{"compound": "amorphous InGaZnO4 with a low mass density of 4.75 g cm⁻³", "system": "O atom (neighbours Ga at 1.84 Å (which has 4 O), In at 2.09 Å (4 O), In at 2.14 Å (5 O); 2.75 Å from the defect) at an O vacancy (charge +2; the missing O was bonded to 2 In and 1 Ga; nearest metals In at 2.1 Å, In at 2.3 Å, Ga at 2.7 Å, Ga at 3.3 Å and Ga at 3.9 Å)", "method": "LAK on r²SCAN geometries", "remark": "such values missed their lab check; a learned potential made the glass", "¹⁷O quadrupole coupling constant (C_Q) [MHz]": 5.62, "EFG asymmetry parameter η": 0.32}